Pb₂OF₂ (P4₂/nmc, #137) / r2SCAN / formation energy -2.05 eV per atom
Y₂Pt₆Si (C2/m, #12) / HSE06 (remark: doubtful: it includes the strain energy of another functional's geometry) / formation energy -1.24 eV per atom